Li3Ag2Al5S10 in Pc | r²SCANh | theoretical density 2.82 g/cm3 | energy relative to competing phases 1 meV/atom
SrV$_2$O$_4$Se$_2$ in P1, #1 | r2SCAN meta-GGA | theoretical density 4.44 g/cm3 | energy relative to competing phases 137 meV/atom | cohesive energy E$_c$ 5.23 eV per atom | density of states at the Fermi level 0.28 per eV per atom
NiHfTe in P4/nmm, #129 | r²SCAN+rVV10 | theoretical density 9.72 g/cm3 | cohesive energy E$_c$ 5.14 eV per atom | density of states at the Fermi level 0.504 per eV per atom
ScGaHfO$_5$ in P2/m, #10 | r2SCAN meta-GGA | theoretical density 6.08 g/cm3 | energy relative to competing phases 26 meV/atom | cohesive energy E$_c$ 6.69 eV per atom
ScNbF7 in P21 | r²SCAN+rVV10 | theoretical density 3.96 g/cm3 | energy relative to competing phases 7 meV/atom | cohesive energy E$_c$ 5.62 eV per atom
ZrTi$_2$C in Pmmn, #59 | r2SCAN meta-GGA | theoretical density 5.29 g/cm3 | energy relative to competing phases 55 meV/atom | cohesive energy E$_c$ 6.18 eV per atom | density of states at the Fermi level 0.64 per eV per atom
Be2PdBr6 in C2/m | optB86b-vdW | theoretical density 4.11 g/cm3 | energy relative to competing phases 14 meV/atom
NiIr$_2$Cu in P4mm, #99 | r2SCAN meta-GGA | theoretical density 16.56 g/cm3 | energy relative to competing phases 74 meV/atom | cohesive energy E$_c$ 5.64 eV per atom | density of states at the Fermi level 0.92 per eV per atom
GdInO$_2$ in P4/nmm, #129 | r2SCAN meta-GGA | theoretical density 7.22 g/cm3 | energy relative to competing phases 301 meV/atom | cohesive energy E$_c$ 5.44 eV per atom | density of states at the Fermi level 0.07 per eV per atom
CaCoCrVSe6 in Cm | r2SCAN meta-GGA | theoretical density 4.92 g/cm3 | energy relative to competing phases 71 meV/atom | cohesive energy E$_c$ 3.97 eV per atom | density of states at the Fermi level 0.39 per eV per atom
Nb$_5$B$_3$ in Cmcm, #63 | r2SCAN meta-GGA | theoretical density 7.89 g/cm3 | energy relative to competing phases 37 meV/atom | cohesive energy E$_c$ 6.97 eV per atom | density of states at the Fermi level 0.41 per eV per atom
Mn$_2$Au$_2$Te in Cmcm, #63 | r²SCAN+rVV10 | theoretical density 9.89 g/cm3 | energy relative to competing phases 106 meV/atom | cohesive energy E$_c$ 3.71 eV per atom | density of states at the Fermi level 0.19 per eV per atom